gas-phase proton-transfer reaction SiH2Cl2 + HN(CH3)2 → SiH2ClN(CH3)2 + HCl by PBE0-D3(BJ)//ωB97X-D3(BJ) (remark: the same calculation in ωB97M-V missed its lab check on activation energies; the saddle lies below the separated products) -> ΔH‡(298 K) relative to separated reactants on the singlet surface -6.2 kJ mol⁻¹
Si(111), with one H on each top Si atom, ordered monolayer of the alkyne C8H6 (Si-H* + R-C≡CH → Si-CH=CHR*, R = phenyl), 5.21 molecules per nm², 2 per cell by optB88-vdW on rev-vdW-DF2 geometries (remark: not checked against measurements) -> ΔE_rxn per molecule (vs uncoated surface + gas, negative if favourable) -2.44 eV
cubic Y2O3 (Ia-3), Se on O's site by r2SCAN with HSE06 band edges + a polaron self-interaction correction (remark: a charge may not be stable; the host's gap may be too narrow) -> charge-state transition level (2+/+) referenced to the VBM 1.80 eV, charge-state transition level (2+/+) under the CBM 3.86 eV
m-HfO2, tin-on-hafnium substitution (Sn_{Hf}), ground-state structure at each charge state q by HSE06 hybrid DFT (remark: not checked against measurements) -> P_min (q = 0), lowest principal value of the elastic dipole tensor P_ij (P > 0 for expansion) -2.5 eV, intermediate eigenvalue of the elastic dipole tensor in charge state 0 (positive for lattice expansion) -0.3 eV, largest principal value of the elastic dipole tensor in charge state 0 (positive for lattice expansion) 2.5 eV
clean strained-Si (001) surface (2×1, −1.5% in-plane strain), reaction Bi (second layer) + Si (top layer) → Bi (top layer) + Si (second layer) (direct exchange between the top two layers; the two bonded atoms swap places directly, with no adatom or vacancy to help), slab model with a 2.29 nm² lateral cell by RPBE//r2SCAN+rVV10 (remark: not checked against measurements) -> activation barrier relative to an intermediate 0.42 eV, backward reaction barrier 1.73 eV
WSi2 (I4/mmm), free-standing 0.45 nm thick (110) film, 2 atomic layers by PBEsol on rescaled r2SCAN geometries -> density of states at the Fermi level 0.797 states/(eV atom)
4H-SiC (P63mc, No. 186), hydrogen in an interstitial position complexed with a magnesium-on-silicon substitution (H_{i}–Mg_{Si}), 4H polytype, charge 0, spin 1/2, on the quasi-cubic site of Si, about C1 symmetry, nucleus: C with 3 Si at 1.82 to 1.84 Å and 1 Mg at 2.06 Å, 3.5 Å from the atom with the most spin by r2SCAN on HSE06 geometries -> Voronoi spin population of the atom 0.123 electrons
amorphous In-Ga-Zn oxide (In:Ga:Zn = 1:1:4), O atom (neighbours Zn at 1.92 Å (which has 4 O), Zn at 2.00 Å (4 O), Zn at 2.01 Å (4 O), Zn at 2.05 Å (4 O); 2.42 Å from the defect) at an O vacancy (charge +2; the missing O was bonded to 1 Ga and 3 Zn; nearest metals Zn at 2.2 Å, Zn at 2.4 Å, Ga at 2.4 Å, Zn at 2.6 Å and Ga at 3.1 Å), 1 eV broadening, energy scale calibrated to ZnO's measured peak by r2SCAN with half a core hole (remark: not checked against measurements; a learned potential made the glass) -> O K-edge absorption cross section at the 1st of 5 peaks 1.16 Mb, oxygen K-edge photoabsorption cross section at peak 2 of 5 1.09 Mb, peak absorption cross section σ_peak at the oxygen K edge (3rd peak out of 5) 0.97 Mb, σ_peak (O K-edge, peak 4 of 5) 0.50 Mb, σ_peak (O K-edge, peak 5 of 5) 0.50 Mb
the gas-phase ligand exchange Nb(CH3)3Cl2 + Si2H6 → NbH(CH3)3Cl + SiH3SiH2Cl by transition-state theory with Eckart tunneling on r2SCAN-D4//ωB97X-D3(BJ) (remark: not checked against measurements) -> log10 k_HPL at 100 °C (k in cm³/molecule/s) -28.7, log10 k_HPL at 200 °C (k in cm³/molecule/s) -25.7, log10 k_HPL at 300 °C (k in cm³/molecule/s) -23.7, log10 k_HPL at 400 °C (k in cm³/molecule/s) -22.2
amorphous In-Ga-Zn oxide (In:Ga:Zn = 4:1:1), O atom (bonded to 2 In and 1 Ga; 2.85 Å from the defect) at an O vacancy holding one H (charge +1; as H on metal; the missing O was bonded to 1 In and 2 Ga; nearest metals Ga at 1.8 Å, In at 2.3 Å, Ga at 2.7 Å, In at 3.6 Å and In at 3.6 Å) by HSE06 on r2SCAN geometries (remark: such values missed their lab check; a learned potential made the glass) -> electric quadrupole coupling constant C_Q of the O-17 nucleus 3.58 MHz
cyclo[CH(O)CHCHCHCH]* + O* → cyclo[CCH(O)CHCHCH]* + OH* on Rh(211) by rev-vdW-DF2 (remark: not checked against measurements) -> reaction energy E_rxn, non-interacting separate adsorbates -0.10 eV
AlN(10-10), with one OH on each top Al and one H on each top N, after replacing 1.1 OH per nm² by F, reaction OH(surface) + 1/2 F2(g) → F(surface) + 1/2 O2(g) + 1/2 H2(g), periodic surface cell, 0.93 nm² in area by r2SCAN+rVV10 (remark: not checked against measurements; the starting surface has a lower form) -> ΔE_r averaged over coverage from 0 to this value -0.77 eV
β-Si3N4(0001) bearing 6.0 NH2 groups and 6.0 NH groups per nm², reaction N-H* + Hf(OtBu)4 → N-Hf(OtBu)3* + tBuOH (first ligand exchange), slab model with a 1.50 nm² lateral cell by RPBE//r2SCAN+rVV10 (remark: not checked against measurements) -> adsorption energy before reaction (negative if bound) 0.91 eV, energy of reaction between isolated reactants and isolated products 1.24 eV, energy change from the separated reactants to the separated products, at the energetically preferred site found 1.51 eV, product-complex energy relative to the separated reactants (products adsorbed, not yet desorbed) 2.39 eV, desorption energy of the volatile product -1.15 eV
In-Ga-Zn oxide (amorphous, 10:1:1 metal atomic ratio), In atom (bonded to 5 O; 3.56 Å from the defect) at an O vacancy holding one H (charge -1; as H on metal; the missing O was bonded to 4 In; nearest metals In at 2.2 Å, In at 2.2 Å, In at 2.2 Å, In at 2.3 Å and In at 3.6 Å) by r2SCAN meta-GGA (remark: not checked against measurements; a learned potential made the glass; it may ionize in a larger cell; metals trap two of the electrons, and in HSE06 such forms are almost never as stable as charge +1; without the cell's charged background, about 0.2 eV higher per unit of positive charge; with the core hole its sign may differ) -> initial-state indium 1s core-electron binding energy minus its mean value in the film without defects 0.20 eV, In 1s binding energy shift without final-state effects, relative to the same atom in the absence of the defect -0.11 eV
δ-Ni2Si(100) (axes b < a < c), Ni-terminated: cyclo[C(CH2CH3)(SiI)CHCHCHCH]* → cyclo[C(CH2CH3)(Si)CHCHCHCH]* + I* by RPBE//rev-vdW-DF2 (remark: not checked against measurements) -> reaction energy E_rxn, non-interacting separate adsorbates -1.09 eV
aqueous [RuO(NH3)(H2O)4]²⁺ ion, octahedral, spin multiplicity 3 by ωB97M-V/SMD//B3LYP-D4 with 12 explicit outer waters -> total charge on the outer waters from IAO population analysis 0.64 e